When La₂ScSnC (P4/mmm) is calculated with r²SCAN, the density of states at the Fermi level with spin-orbit coupling is 0.64 per eV per atom.
We ran r²SCAN on LaCoAl (C2/m) and found that its N(E_F) is 0.64 per eV per atom.
When Ca3Ni2Cu2Sb4 (P-3m1) is calculated with r²SCAN, the reflectance at 450 nm is 41 %, the reflectance at 550 nm is 36 %, the reflectance at 633 nm is 28 % and the reflectance at 650 nm is 30 %.
When Li₃Cu₃MnO₈ (R3̄m) is calculated with r²SCAN, the electron eff. mass (ab plane) is 0.97 m0 and the electron m* (∥ c) is 31 m0.
When RbLaMnWO₆ (P2₁) is calculated with r²SCAN+U shifted to the HSE06 gap, the refractive index n in the crystallographic c direction at λ = 589 nm is 2.17, the refractive index along the b axis at 589 nm is 2.23 and the real part of the refractive index for E ∥ a at 589 nm is 2.24.
We ran r²SCAN on Ag₅OF₄ (I4/m) and found that its mean O spin magnetic moment including the spin polarization it induces is 0.97 μ_B.
When Sn₄PTe₂Se (P2/m) is calculated with r²SCAN+rVV10, the occupied Te 5s band centre relative to E_F is -11.41 eV, the per-atom electron population of the occupied Te(5p) states is 4.3, the occupied Te 5p band centre relative to E_F is -2.96 eV, the per-atom electron population of the occupied Se(4p) states is 4.4 and the occupied Se 4p band centre relative to E_F is -3.59 eV.
We ran HSE on Mn(SO₄)₂·2H₂O (P1̄) and found that its largest sphere-integrated Mn moment magnitude is 2.62 μ_B.